Calculated properties

* MgSc6Ir5 intermetallic (space group C2/m), Pt-for-Ir substitution (PtIr) (site 1 of 3), 1 out of 10: hybrid DFT (HSE06) substitution energy -0.36 eV
* CaYPt4Sn2 intermetallic (space group P-6m2), Ag-for-Pt substitution (AgPt) (next to 3 Ca, 4 Pt, 3 Sn and 1 Y), 1 out of 16: AM05 (remark: doubtful: it includes the strain energy of another functional's geometry) substitution energy 0.80 eV
* HfTiInN (space group P-3m1), Nb substituting for Ti, 1 in 8: DFT (PBEsol) substitution energy 0.87 eV
* monoclinic Nb6C5 (space group C2/m), Bi substituting for Nb (site 2 of 2), 1 in 18: PET-MAD-S 1.6 (machine-learned potential) substitution energy 7.21 eV
* Ga3AlN2P2 (space group P3m1), C-for-N substitution (CN) (next to 1 Al and 3 Ga), 1 out of 8: WC (remark: doubtful: it includes the strain energy of another functional's geometry) substitution energy 2.07 eV
* wurtsalt ZnZrN2 (space group P3m1), Si substituting for N (6-fold site), 1 in 18: DFT (PBEsol) substitution energy 3.98 eV
* Sb4STe5 (space group Pm), As-for-Te substitution (AsTe) (site 2 of 5), 1 out of 20: DFT (r2SCAN) (remark: doubtful: it includes the strain energy of another functional's geometry) substitution energy 0.61 eV
* wurtzite ZnSe, Zr-for-Zn substitution (ZrZn), 1 out of 24: r²SCAN+D3(BJ)-ATM substitution energy 1.03 eV
* La5Co2Sn intermetallic (space group Fmmm), Mn-for-Co substitution (MnCo), 1 out of 8: hybrid DFT (HSE06) (remark: doubtful: it includes the strain energy of another functional's geometry) substitution energy -1.95 eV
* C15 TaV2 (space group Fd-3m), Mn substituting for V, 1 in 16: PET-OMat-S (machine-learned potential) substitution energy -0.83 eV
* Rh3Ga2Al2 intermetallic (space group R-3m), Zn-for-Al substitution (ZnAl), 1 out of 8: DFT (PBEsol) substitution energy 1.12 eV
* Ti3Cu4 intermetallic (space group I4/mmm), Cd-for-Ti substitution (CdTi) (10-fold site), 1 out of 15: DFT (PBEsol) substitution energy 0.73 eV
* PdTe2 (space group P-3m1), Al substituting for Pd, 1 in 9: rev-vdW-DF2 substitution energy -0.07 eV
* Ni6CuAl5 intermetallic (space group C2/m), Fe-for-Ni substitution (FeNi) (next to 7 Al, 1 Cu and 6 Ni), 1 out of 12: r²SCAN+rVV10 substitution energy 1.16 eV
* Ga3Al5P2As6 (space group R3m), Mg-for-Al substitution (MgAl) (site 4 of 5), 1 out of 15: SOGGA (remark: doubtful: it includes the strain energy of another functional's geometry) substitution energy 0.86 eV
* zirconium molybdenum oxide (ZrMo2O8) (space group C2/m), Hf-for-Zr substitution (HfZr), 1 out of 4: rVV10 (remark: doubtful: the cells may differ in a second way, such as a distortion that only some of them made, so their differences needn't come from the stated change) substitution energy -0.02 eV
* mercury zinc telluride (HgZn3Te4) (space group R3m), Sb-for-Te substitution (SbTe) (site 4 of 4), 1 out of 16: PET-OMat-S (machine-learned potential) substitution energy 1.18 eV
* manganese iron molybdenum oxide (Mn2FeMoO6) (space group R3), P-for-O substitution (PO) (site 1 of 2), 1 out of 24: DFT (PBEsol) (remark: doubtful) substitution energy 3.96 eV
* calcium tin oxide (CaSnO3) (space group R-3), Ba-for-Ca substitution (BaCa), 1 out of 6: SCAN (remark: doubtful: it includes the strain energy of another functional's geometry) substitution energy 0.94 eV
* Cd7Se3Te4 (space group P1), Sb substituting for Te (site 2 of 4), 1 in 8: PET-OMat-S (machine-learned potential) substitution energy 1.43 eV
* yttrium palladium boride (Y2Pd6B) (space group Fm-3m), Co-for-Pd substitution (CoPd), 1 out of 24: hybrid DFT (HSE06) (remark: doubtful: it includes the strain energy of another functional's geometry) substitution energy 1.78 eV
* delafossite LaCuO2 (space group R-3m), Nb substituting for La, 1 in 8: DFT (r2SCAN) substitution energy 4.81 eV
* Zr4Bi3 intermetallic (space group I-43d), Cd-for-Bi substitution (CdBi), 1 out of 12: DFT (r2SCAN) substitution energy 0.89 eV
* SrMg2AuGa intermetallic (space group I4mm), Ca-for-Mg substitution (CaMg), 1 out of 10: PET-OMAD-S (machine-learned potential) substitution energy 0.09 eV
* palladium boride (Pd2B) (space group Pnnm), C-for-B substitution (CB), 1 out of 8: vdW-DF2 substitution energy 1.72 eV
* Ag3PSe4 (space group I-42m), Pb-for-Ag substitution (PbAg) (site 1 of 2), 1 out of 12: vdW-DF2 substitution energy -0.20 eV
* ScFe4Ga (space group F-43m), Mn substituting for Fe, 1 in 16: DFT (r2SCAN) substitution energy 0.18 eV
* W3Mo3Al2 (space group Pmm2), In substituting for Al (site 1 of 2), 1 in 8: hybrid DFT (HSE06) substitution energy 1.89 eV
* In3P2As (space group P-4m2), Sn substituting for In (site 2 of 3), 1 in 24: MACE-MPA-0 (machine-learned potential) substitution energy 0.74 eV
* Y3SbO7 (space group Cmcm), Ge-for-Sb substitution (GeSb), 1 out of 4: MACE-MPA-0 (machine-learned potential) substitution energy 0.12 eV
* Hg2PoTe (space group P4/mmm), Ag-for-Po substitution (AgPo), 1 out of 8: PET-MAD-S 1.6 (machine-learned potential) substitution energy 0.59 eV
* Ca3PtNi8 (space group R-3m), Sr substituting for Ca (20-fold site), 1 in 9: r²SCAN+rVV10 (remark: doubtful: it includes the strain energy of another functional's geometry) substitution energy 0.57 eV